Computed values

Co2P2Zr in #164; PBEsol+DMFT; largest lasting moment of a d shell in the paramagnet: 0.144 μB; largest instantaneous moment of a d shell: 1.384 μB; mass enhancement of the quasiparticles: 1.233